Computed values

CH3C(CH3)N adsorbed on the (10-11) facet of Ni2Al3 with Al as the terminating layer was studied in optB88-vdW//rev-vdW-DF2 (remark: the same calculation in rev-vdW-DF2 missed its lab check), where its ΔE_form with CH4, NH3 and H2 gases as the energy reference equals 1.01 eV. Within r2SCAN+rVV10//rev-vdW-DF2, HfH(cyclo[CCHCHCHCH]) adsorbed on Hf/N-terminated HfN(100) (remark: the same calculation in rev-vdW-DF2 missed its lab check) is found to have a formation energy (reference species: Hf(s), CH4(g), H2(g)) of 4.47 eV. Within r2SCAN+rVV10//rev-vdW-DF2, Al(N(CH3)2)F on the Al/Ru-terminated RuAl(110) surface (remark: the same calculation in rev-vdW-DF2 missed its lab check; the slab's lower magnetic state isn't used) is found to have a reaction energy of formation from solid aluminum and the gases CH4, NH3, HF and H2 of -1.78 eV. SiHCl2 adsorbed on Si-terminated tetragonal MoSi2(112) precovered with 2.4 (CH3)3CN per nm² (1.65 nm² cell) was studied in rev-vdW-DF2 (remark: this method missed its lab check on clean surfaces; the layer rearranges into a higher form than its reference, and a lower one may exist), where its ΔE_form with HCl, SiH4 and H2 gases as the energy reference equals -2.10 eV. Within HISS, interstitial H near the HfSiO4/Si(001) interface (0.6 Å into the Si from interface 1, the upper (001) face of Si against HfSiO4, bonded to 1 O at charge +1, bonded to 2 Hf at charge -1, Fermi level at the VBM of Si, against H2 molecules) (remark: one site in one model; its depth differs with its charge; not checked against measurements) is found to have a defect formation energy E_f for q = +1 of -0.61 eV and a defect formation energy E_f for q = -1 of 2.10 eV. fluorine substituting for oxygen in amorphous indium gallium zinc oxide (In:Ga:Zn = 3:1:2) (at an O site originally bonded to Zn at 1.94 Å, Ga at 1.95 Å, Zn at 2.06 Å, In at 2.24 Å, Fermi level at the conduction band minimum, against ½F2 and ½O2) was studied in HISS (remark: a learned potential made the glass; not checked against measurements; one site in one model; may include the glass's own relaxation; includes a lasting rearrangement of the glass), where its E^f (q = +1) equals -1.10 eV. an O interstitial near where Al2SiO5 meets the (0001) face of GaN (5.4 Å into the GaN from interface 2, the N face, (000-1), of GaN against Al2SiO5, bonded to 4 Ga at charge +2, bonded to 3 Ga at charge -2, Fermi level at the VBM of GaN, against O2 molecules) was studied in HISS (remark: one site in one model; includes a wider rearrangement of the stack; the defect moves or rebonds away from this site; not checked against measurements), where its defect formation energy E_f for q = +2 equals -2.15 eV and its defect formation energy E_f for q = +1 equals -0.31 eV. interstitial oxygen in amorphous indium gallium zinc oxide (In:Ga:Zn = 1:1:4) (at a site where it rests at charge 0 as a peroxide ion, with O bonded to Zn at 2.00 Å, In at 2.20 Å, and O bonded to Zn at 1.97 Å, Zn at 1.99 Å, Fermi level at the conduction band minimum, against ½O2) was studied in DD-PBE0 (remark: a learned potential made the glass; not checked against measurements, and a related check on crystals missed; a single hole may be bound too weakly; one site in one model; includes a lasting rearrangement of the glass; a lower form of another sort isn't counted), where its E^f (q = -1) equals -0.36 eV. Al(N(CH3)2)(Me-amd) adsorbed on Al/Cu-terminated η2-CuAl(001) (axes b < c < a) (Me-amd: N,N'-dimethylacetamidinate) was studied in optB88-vdW//rev-vdW-DF2 (remark: the same calculation in rev-vdW-DF2 missed its lab check), where its E_form using solid Al and CH4, NH3 and H2 gases as references equals 2.51 eV. Within HISS, a near-interface Ga vacancy, HfO2 on (0001) GaN (0.9 Å into the GaN from interface 1, the Ga face, (0001), of GaN against HfO2, at a site bonded to 3 N + 1 O, Fermi level at the VBM of GaN, against α-Ga) (remark: one site in one model; a hybrid's energy for a metal is a doubtful reference; not checked against measurements) is found to have a defect formation energy E_f for q = -1 of 8.96 eV, a defect formation energy E_f for q = -2 of 11.11 eV and a defect formation energy E_f for q = -3 of 13.69 eV. an O vacancy near the interface of amorphous Al2O3 on β-Ga2O3(-201) (3.7 Å into the amorphous Al2O3 from interface 1, at a site bonded to 3 Al, Fermi level at the VBM of β-Ga2O3, against O2 molecules) was studied in HSE06 (remark: one site in one model; not checked against measurements), where its defect formation energy E_f for q = +1 equals 2.63 eV and its defect formation energy E_f for q = 0 equals 6.71 eV. Within HSE06, interstitial O near the interface of SiO2 on 4H-SiC(1-100) (0.0 Å into the 4H-SiC from interface 2, bonded to 2 Si at charge +1, bonded to 2 Si at charge -2, Fermi level at the VBM of 4H-SiC, against O2 molecules) (remark: one site in one model; its rebonding leaves an atom further out short of a bond; its depth differs with its charge; not checked against measurements) is found to have a defect formation energy E_f for q = -1 of 2.93 eV. interstitial O near the a-ZrO2/a-Al2O3 interface (5.3 Å into the amorphous ZrO2 from interface 1, bonded to 1 O + 2 Zr at charge +2, bonded to 3 Zr at charge -2, Fermi level at the VBM of amorphous ZrO2, against O2 molecules) was studied in r²SCAN (remark: one site in one model; not converged with the cell's size; its depth differs with its charge; not checked against measurements), where its defect formation energy E_f for q = -1 equals 2.10 eV and its defect formation energy E_f for q = -2 equals 2.40 eV. Within HISS, an H interstitial near the interface of fully strained In0.5Ga0.5As on InP(001) (3.4 Å into the InP from interface 1, bonded to 1 P at charge +1, bonded to 1 In at charge -1, Fermi level at the VBM of In0.5Ga0.5As, against H2 molecules) (remark: one site in one model; its depth differs with its charge; not checked against measurements) is found to have a defect formation energy E_f for q = +1 of 0.42 eV and a defect formation energy E_f for q = -1 of 2.49 eV. atomic H adsorbed on Si-terminated IrSi(011) (axes b < a < c) precovered with 8.3 I per nm² (1.57 nm² cell) was studied in RPBE//rev-vdW-DF2 (remark: the same calculation in rev-vdW-DF2 missed its lab check on clean surfaces), where its formation energy referenced to gas-phase H2 equals -0.31 eV and its change in E_ads with respect to the pristine surface (positive = less strongly bound) equals -0.08 eV. adsorbed SiH2CH3 on the Si-terminated (111) surface of C54-phase TiSi2 at a preadsorbed Si coverage of 8.8 atoms nm⁻² (1.36 nm² cell) was studied in RPBE//rev-vdW-DF2 (remark: the same calculation in rev-vdW-DF2 missed its lab check on clean surfaces), where its ΔE_form with CH4, SiH4 and H2 gases as the energy reference equals 0.09 eV and its change in E_ads with respect to the pristine surface (positive = less strongly bound) equals -0.26 eV. Within RPBE//rev-vdW-DF2, Ir(C2H4)2Cp adsorbed on Ir(211) precovered with 7.7 O per nm² (1.82 nm² cell) (remark: the same calculation in rev-vdW-DF2 missed its lab check on clean surfaces) is found to have a formation energy (against Ir(C2H4)2Cp(g)) of -0.23 eV. A neutral Ti vacancy in TiC (Fm-3m) was studied in RPBE on r2SCAN geometries (remark: not checked against measurements; the vacancy reconstructs), where its defect formation energy with the Ti chemical potential set to bulk Ti equals 5.31 eV. Cl interstitial in amorphous InGaZnO4 (cooling rate 3 K/ps) (at a site where it rests at charge -1 as a chloride ion, with Cl bonded to Ga at 2.41 Å, Zn at 2.42 Å, Fermi level at the conduction band minimum, against ½Cl2) was studied in HISS (remark: a learned potential made the glass; not checked against measurements; one site in one model; includes a lasting rearrangement of the glass), where its E^f (q = -1) equals -1.38 eV. NH2 adsorbed on O-precovered Rh(111) with 11.9 O atoms per nm² (1.01 nm² cell) was studied in r2SCAN+rVV10//rev-vdW-DF2 (remark: the same calculation in rev-vdW-DF2 missed its lab check on clean surfaces; the slab's lower magnetic state isn't used), where its formation energy referenced to gas-phase NH3 and H2 equals 0.05 eV and its change in E_ads with respect to the pristine surface (positive = less strongly bound) equals 0.62 eV. CH3CCHCCH adsorbed on the (100) facet of NiAl with Al as the terminating layer was studied in rev-vdW-DF2 (remark: this method missed its lab check), where its formation energy referenced to gas-phase CH4 and H2 equals 4.32 eV. substitutional F on the O site in amorphous In-Zn-O (In:Zn = 1:3) (at an O site originally bonded to Zn at 1.95 Å, Zn at 2.00 Å, Zn at 2.03 Å, In at 2.05 Å, Fermi level at the conduction band minimum, against ½F2 and ½O2) was studied in HSE06 (remark: a learned potential made the glass; not checked against measurements; one site in one model; includes a lasting rearrangement of the glass), where its E^f (q = +1) equals -1.17 eV. Sc_Hf point defect close to the interface of amorphous HfO2 on amorphous SiO2 (0.0 Å into the amorphous HfO2 from interface 2, at a site bonded to 7 O, Fermi level at the VBM of amorphous HfO2, against hcp Sc and hcp Hf) was studied in r²SCAN (remark: one site in one model; not checked against measurements), where its defect formation energy E_f for q = -1 equals 2.36 eV. Within RPBE//rev-vdW-DF2, Cp adsorbed on Si-terminated NiSi2(111) precovered with 5.2 CH3 per nm² (1.15 nm² cell) (remark: the same calculation in rev-vdW-DF2 missed its lab check on clean surfaces) is found to have a formation energy referenced to gas-phase CH4 and H2 of 7.40 eV and a change in E_ads with respect to the pristine surface (positive = less strongly bound) of 0.88 eV. Within r2SCAN+rVV10//rev-vdW-DF2, Co/Si-terminated CoSi2(110) with adsorbed cyclo-C(CH2CH3)(SiI)CHCHCHCH (remark: the same calculation in rev-vdW-DF2 missed its lab check) is found to have a formation energy relative to CH4(g), SiH4(g), HI(g) and H2(g) of 5.29 eV. atomic H adsorbed on Si-terminated tetragonal WSi2(112) precovered with 14.5 O per nm² (1.24 nm² cell) was studied in rev-vdW-DF2 (remark: this method missed its lab check on clean surfaces; the surface itself rearranges; the layer rearranges into a lower form than its reference; may include a further rebuilding of the surface), where its formation energy referenced to gas-phase H2 equals -0.46 eV and its change in E_ads with respect to the pristine surface (positive = less strongly bound) equals 0.12 eV. SiH2CH3 adsorbed on Br-precovered (7.9 nm⁻²) Si-terminated TaSi2(10-12) (1.53 nm² cell) was studied in r2SCAN+rVV10//rev-vdW-DF2 (remark: the same calculation in rev-vdW-DF2 missed its lab check on clean surfaces; the surface itself rearranges; the layer rearranges into a higher form than its reference, and a lower one may exist; the layer has a lower arrangement that the search missed; may include a further rebuilding of the surface), where its ΔE_form with CH4, SiH4 and H2 gases as the energy reference equals 0.50 eV and its change in E_ads with respect to the pristine surface (positive = less strongly bound) equals 1.40 eV. Within RPBE//rev-vdW-DF2, CH3O adsorbed on Ru(10-15) precovered with 1.2 chd per nm² (1.69 nm² cell, chd: 1,3-cyclohexadiene) (remark: the same calculation in rev-vdW-DF2 missed its lab check on clean surfaces) is found to have a ΔE_form with CH4, H2O and H2 gases as the energy reference of 0.87 eV. CH2/Mo(110) with 2.3 EtCp nm⁻² preadsorbed (1.75 nm² cell) was studied in r2SCAN+rVV10//rev-vdW-DF2 (remark: the same calculation in rev-vdW-DF2 missed its lab check on clean surfaces), where its formation energy referenced to gas-phase CH4 and H2 equals 0.26 eV. Within HISS, interstitial O near the interface of amorphous SiO2 on amorphous InGaZnO4 (1.8 Å into the amorphous SiO2 from interface 1, bonded to 2 Si at charge +2, bonded to 2 Si at charge -2, Fermi level at the VBM of amorphous InGaZnO4, against O2 molecules) (remark: one site in one model; includes a wider rearrangement of the stack; the defect moves or rebonds away from this site; not converged with the cell's size; not checked against measurements) is found to have a defect formation energy E_f for q = +1 of 0.42 eV. Within HSE06, a Si vacancy near the Al2O3/Si(001) interface (4.6 Å into the Si from interface 1, the upper (001) face of Si against Al2O3, at a site bonded to 4 Si, Fermi level at the VBM of Si, against Si) (remark: one site in one model; the defect moves or rebonds away from this site; a nearby site is lower; a lower state of another sort isn't counted; not checked against measurements) is found to have a defect formation energy E_f for q = -2 of 4.88 eV. Within r2SCAN+rVV10//rev-vdW-DF2, SiH2Cl adsorbed on the PF3-precovered Si-terminated Mo3Si(110) surface (3.7 PF3/nm²) (1.35 nm² cell) (remark: the same calculation in rev-vdW-DF2 missed its lab check on clean surfaces) is found to have a ΔE_form with SiH4, HCl and H2 gases as the energy reference of -1.70 eV and a change in E_ads with respect to the pristine surface (positive = less strongly bound) of 0.32 eV.